Computed values

Within r²SCAN+rVV10//rev-vdW-DF2, Si2H6 adsorbed on Si-terminated tetragonal MoSi2(112) precovered with 3.6 (Cp) per nm² (1.65 nm² cell) (remark: the same calculation in rev-vdW-DF2 missed its lab check on clean surfaces; the search may have missed a lower arrangement of the layer) is found to have an adsorption energy (negative if bound) of -0.33 eV.

Within optB88-vdW//rev-vdW-DF2, Si₃H₈ adsorbed on the N(CH₃)₂-precovered Si-terminated TaSi₂(101̄2) surface (3.9 N(CH₃)₂/nm²) (1.53 nm² surface supercell) (remark: the same calculation in rev-vdW-DF2 missed its lab check on clean surfaces; an adsorbed state may be short-lived; it may split as it lands) is found to have an adsorption energy (negative if bound) of -0.61 eV.

Within rev-vdW-DF2, Si₂H₆* on Si-precovered Mo(321), 5.4 Si nm⁻² (1.11 nm² surface supercell) (remark: this method missed its lab check on clean surfaces; an adsorbate has partly split; it may split as it lands) is found to have an adsorption energy (negative if bound) of -2.98 eV.

NH₂ on the fluorinated (111) surface of bixbyite Y₂O₃ carrying 9.3 F atoms per nm² (molecular adsorption, coverage 0.52 nm⁻²) was studied in RPBE-D3//r²SCAN+rVV10 (remark: not checked against measurements; one of several forms of this termination), where its adsorption energy (negative if bound) equals -0.68 eV.

Al(CH₃)₂I on η2-CuAl(001) with mixed Al/Cu termination (cell axes ordered b < c < a) was studied in optB88-vdW//rev-vdW-DF2 (remark: the same calculation in rev-vdW-DF2 missed its lab check), where its adsorption energy (negative if bound) equals -1.80 eV and its formation energy (against Al(s), CH4(g), HI(g) and H2(g)) equals -1.73 eV.

aniline adsorbed on bare anatase TiO2(001) (molecular adsorption, coverage 0.78 nm⁻²) was studied in HSE06-D3//r²SCAN+rVV10 (remark: the real surface's reconstruction is left out; the surface is metastable, as it has a lower form; a bond of the surface opens), where its adsorption energy (negative if bound) equals -2.21 eV.

the CH₃ adsorbate on the silicon-terminated (101̄2) face of NbSi₂ already covered by 11.7 additional silicon atoms per square nanometer (1.53 nm² surface supercell) was studied in optB88-vdW//rev-vdW-DF2 (remark: the same calculation in rev-vdW-DF2 missed its lab check on clean surfaces; the layer has a lower arrangement that the search missed), where its adsorption energy (negative if bound) equals -2.82 eV and its change in adsorption energy from the clean surface (positive if weaker) equals -0.34 eV.

Within rev-vdW-DF2//r²SCAN+rVV10, InMe3 adsorbed on zinc-blende ZnS(110), with one H2S for each top Zn, a third of them split into SH and H (molecular adsorption, coverage 0.82 nm⁻²) (remark: not checked against measurements) is found to have an adsorption energy (negative if bound) of -0.73 eV.

Within r²SCAN+rVV10, CH₄ on clean Nb(110) (molecular adsorption, coverage 0.81 nm⁻²) (remark: this method missed its lab check) is found to have an adsorption energy (negative if bound) of -0.14 eV.

Within rev-vdW-DF2, the SiH₃CH₃ adsorbate on the silicon-terminated (111) face of NiSi₂ already covered by 15.6 additional silicon atoms per square nanometer (1.15 nm² surface supercell) (remark: this method missed its lab check on clean surfaces) is found to have an adsorption energy (negative if bound) of -0.24 eV and a change in adsorption energy from the clean surface (positive if weaker) of 0.04 eV.

PH₃ on beta-Si₃N₄ (101̄0) having 4.5 NH₂/nm² plus 4.5 NH/nm² (molecular adsorption, coverage 0.76 nm⁻²) was studied in HSE06-D3//r²SCAN+rVV10 (remark: not checked against measurements), where its adsorption energy (negative if bound) equals -0.42 eV.

RuCp2 adsorbed on diamond(111), with one H on each top C atom (molecular adsorption, coverage 1.14 nm⁻²) was studied in rev-vdW-DF2//r²SCAN+rVV10 (remark: not checked against measurements), where its adsorption energy (negative if bound) equals -0.40 eV.

Within optB88-vdW//rev-vdW-DF2, RuCp2 adsorbed on Al-terminated RuAl(100) precovered with 16.1 H per nm² (1.61 nm² surface supercell) (remark: the same calculation in rev-vdW-DF2 missed its lab check on clean surfaces) is found to have an adsorption energy (negative if bound) of -1.88 eV.

hexafluorobutadiene/clean Al(111) (molecular adsorption, coverage 0.91 nm⁻²) was studied in rev-vdW-DF2 (remark: the same calculation in r2SCAN+rVV10 missed its lab check; at best metastable, as a reacted form is lower in r2SCAN+rVV10), where its adsorption energy (negative if bound) equals -1.15 eV.

Within optB88-vdW//rev-vdW-DF2, H₂/Si-terminated Mo₃Si(110) with an Cl precoverage of 8.9 nm⁻² (1.35 nm² surface supercell) (remark: the same calculation in rev-vdW-DF2 missed its lab check on clean surfaces) is found to have an adsorption energy (negative if bound) of -0.07 eV.

Within RPBE-D3//r²SCAN+rVV10, O₃ adsorbed on GaN(101̄0) with one NH₂ on each top Ga and one H on each top N (molecular adsorption, coverage 1.01 nm⁻²) (remark: not checked against measurements; at best metastable, as a reacted form is lower in r2SCAN+rVV10) is found to have an adsorption energy (negative if bound) of -0.62 eV.